* H-terminated Si(100)-(2×1) (one H per dimer atom), band of the C-H stretch of CH bonded to two C and Ru (5 modes per cell) at the reacting site after the step Si-H* + RuCp2 → Si-Ru(C5H5)* + CpH, in-plane cell area of 1.2 nm²: r²SCAN+rVV10 (remark: the product may have lower forms) intensity-weighted band centre (harmonic) 3226 cm⁻¹, anharmonic vibrational frequency in the Morse approximation 3100 cm⁻¹, harmonic frequency ω of the deuterated analog (D for H) 2392 cm⁻¹
* a-SiO$_2$ surface at a coverage of 4.1 OH/nm², band of the O-H stretch of hydrogen-bonded OH bonded to Si (the higher in wavenumber of 2 such; one mode per cell) at the reacting site before the step O-H* + SiH3(NiPr2) → O-SiH3* + HNiPr2, in-plane cell area of 1.5 nm²: GGA-PBEsol (remark: such values missed their lab check in r2SCAN+rVV10; one small patch, and a learned potential made the glass) wave number (harmonic) 3331 cm⁻¹